Mn4Sb2O9 (space group P-3c1) by Meep, on r2SCAN with the gap of HSE06 -> wire-grid polarizer extinction ratio at 248 nm 2.8 dB, transmission of the wire grid at 248 nm 89 %
Ba3Ir2O9 (space group R-3c) by Meep, on r2SCAN with the gap of HSE06 -> wire-grid polarizer extinction ratio at 248 nm 7.8 dB, transmission of the wire grid at 248 nm 64 %
monoclinic Bi<sub>2</sub>Pd<sub>2</sub>Sr (space group P2<sub>1</sub>/m, monoclinic) by Meep, on r2SCAN -> wire-grid polarizer extinction ratio at 248 nm 23.6 dB, transmission of the wire grid at 248 nm 44 %
Ca4CoO6 (space group R-3c) by Meep, on r2SCAN+U with the gap of HSE06 -> wire-grid polarizer extinction ratio at 248 nm 11.0 dB, transmission of the wire grid at 248 nm 56 %
hexagonal MnY6Te2 (space group P-62m) by Meep, on r2SCAN -> wire-grid polarizer extinction ratio at 248 nm 26.2 dB, transmission of the wire grid at 248 nm 44 %
Fe4O5 (space group Cmcm) by Meep, on r2SCAN+U with the gap of HSE06 -> wire-grid polarizer extinction ratio at 248 nm 19.9 dB, transmission of the wire grid at 248 nm 51 %
monoclinic BiSb<sub>7</sub>Te<sub>12</sub> (space group C2/m, monoclinic) by Meep, on r2SCAN+rVV10 with the gap of HSE06 -> wire-grid polarizer extinction ratio at 248 nm 12.0 dB, transmission of the wire grid at 248 nm 41 %
tetragonal CuPd<sub>5</sub>P (space group P4/mmm, tetragonal) by Meep, on r2SCAN -> wire-grid polarizer extinction ratio at 248 nm 18.0 dB, transmission of the wire grid at 248 nm 42 %